Simulation summary

According to r2SCAN, the (0 1 0) face of HfNd₂BO₂N₃ in No. 62 has a surface energy σ of 0.8 J/m2.